Formula  Symmetry  observed  Method  Result
wurtz-stannite CZSiS  -  smallest direct gap = 3.32 eV (wurtz-stannite, 300 K)  PBE  computed lowest direct bandgap 1.23 eV
Li2BeS2  Fdd2  -  r2SCANh  computed lowest direct bandgap 4.34 eV; theoretical density 1.90 g/cm3
Cs2Ga2U3O13  R-3m  -  r2SCAN+U  computed lowest direct bandgap 2.33 eV
copper bismuthate  C2/c, #15  -  r2SCAN+rVV10  computed lowest direct bandgap 1.15 eV